First-principles data

Q: What does LDA give for InGaBi2 (space group C2/m) (+2.4% biaxial strain in the (001) plane)?
A: The density of states within about 0.2 eV of the Fermi level is 0.431 states/eV per atom.

Task: estimate the MACE-MPA-0 (machine-learned potential) result for the scandium rhodium palladium boride Sc$_{2}$Rh$_{4}$Pd$_{2}$B (space group I4/mmm, No. 139) (remark: without LO-TO splitting).
Answer: top optical phonon 528 cm⁻¹

Task: estimate the r2SCAN result for Ta3Nb7 (space group C2/m).
Answer: shortest distance from Ta to its first shell of neighbours 2.840 Å and longest distance from Ta to its first shell of neighbours 2.885 Å

Q: What does PBEsol give for intermetallic Ta$_{3}$MoCo$_{3}$Al (space group P$\bar{6}$m2, No. 187)?
A: The density of states within about 0.2 eV of the Fermi level is 0.821 states/eV per atom.

Q: What does WC give for Al$_{2}$SSe$_{2}$ (space group I4$_{1}$md, No. 109) (at 2 GPa)?
A: The calculated smallest direct gap is 2.411 eV.

Q: What does rVV10 give for CmPd$_{3}$ (space group Pm$\bar{3}$m, No. 221) (-1.5% uniaxial strain along [110])?
A: The net moment is 0.00 μB per atom.

Q: What does r2SCAN give for Sb$_{2}$S$_{2}$Se (space group Immm, No. 71)?
A: The median energy of the optical transitions is 1.793 eV.

Task: estimate the BEEF-vdW result for TiTaMo5 (space group Fmm2).
Answer: volume 16.2 Å³ per atom

Q: What does r²SCAN-L give for tungsten diarsenide (WAs$_{2}$) (space group Cmc2$_{1}$, No. 36) (-1.5% uniaxial strain along [001], other dimensions held)?
A: The density of states within about 0.2 eV of the Fermi level is 0.198 states/eV per atom.

Task: estimate the r2SCAN result for the copper zirconium antimonide CuZr$_{2}$Sb$_{3}$ (space group P$\bar{4}$m2, No. 115).
Answer: elastic constant C33 165.5 GPa, elastic constant C44 37.40 GPa, Poisson's ratio (Hill average) 0.285, longitudinal speed of sound in a polycrystal 4.621 km/s, transverse speed of sound in a polycrystal 2.532 km/s and elastic Debye temperature 299.1 K

Q: What does TPSS give for the iron rhodium silicide FeRh$_{4}$Si$_{2}$ (space group R$\bar{3}$m, No. 166)?
A: The calculated band gap is 0.00 eV.

Task: estimate the MACE-MPA-0 (machine-learned potential) result for intermetallic NbW$_{6}$ (space group C2/m, No. 12).
Answer: lowest optical phonon at the zone centre (negative if imaginary) 96.74 cm⁻¹